We ran r²SCAN+rVV10 on Sc substituting for S in free-standing monolayer 2H-MoS2 (remark: a lower bound, as the guest's own compounds aren't counted; not checked against measurements) and found that its Mo-rich formation energy for charge state q = 0, with scandium supplied from its hcp metal is 0.33 eV and its S-rich formation energy for charge state q = 0, with scandium supplied from its hcp metal is 1.72 eV.